DFT results

PdSe6I2 in #2, 2D sheet, 3-layer stack
functional: HSE03
ionization potential: 6.08 eV

MnFeSi2 in #123, neutral Fe vacancy (V_Fe), 32-atom simulation cell
functional: r2SCAN
remark: doubtful: the cells may be in different spin or electronic states, so their differences needn't come from the stated change
mean density of states in a window of roughly ±0.4 eV centred on EF: 0.527 states/eV per atom
total magnetization of the cell: 5.741 μ_B

NbSn in Cmcm
functional: r2SCAN+D3(BJ)
mean density of states in a window of roughly ±0.4 eV centred on EF: 0.512 states/eV per atom

Y6Rh5Pd (010) surface in #65, 21.5-Å-thick slab
functional: r2SCAN
mean density of states in a window of roughly ±0.2 eV centred on EF: 0.530 states/eV per atom

CaCu2Si (10-10) surface in #194, 3.5-Å-thick slab
functional: r2SCAN
γ_surf: 1.46 J/m^2

TaFeRhZn in #216, Nb incorporated on the Ta sublattice (Nb_Ta), sublattice concentration 1/8
functional: r2SCAN
mean density of states in a window of roughly ±0.4 eV centred on EF: 0.250 states/eV per atom

MgIrRhAl (110) surface in #216, 10.7-Å-thick slab
functional: HSE12s
computed band gap: 0.00 eV

GaSn2Bi in #122
functional: BEEF-vdW
cell volume per atom: 36.4 Å3/atom

W2ReS4Se2 in Cm
functional: HSE06+D3(BJ)
computed band gap: 0.00 eV

CaIrSn in #189
functional: PBEsol
cell volume per atom: 21.0 Å3/atom

β-iron disilicide, Be incorporated on the Si sublattice (Be_Si) (site 2 of 2), sublattice concentration 1/16
functional: BEEF-vdW
remark: doubtful: the moment doesn't fit the electron count, so bands are partly filled on this k-mesh
total magnetization of the cell: 1.719 μ_B
highest spin moment of any atom: 0.731 μ_B

ScTe3 in P21/m
functional: r2SCAN+D3(BJ)
cell volume per atom: 27.9 Å3/atom

aluminium trichloride in #148, 2D sheet, 4-layer stack
functional: r2SCAN+rVV10
energy of cleavage: 0.21 J/m^2

Sb2STe2 in #8, P incorporated on the S sublattice (P_S) (3-fold site), sublattice concentration 1/6
functional: LDA
remark: doubtful: it includes the strain energy of another functional's geometry
ΔE_sub: 1.11 eV

Fe4CoPdNi2 in I4mm, (100) surface, 5.4 Å film
functional: r2SCAN
net magnetic moment μ: 2.00 μ_B/atom

TaWSiC3 in #8
functional: PBEsol
compression modulus: 232 GPa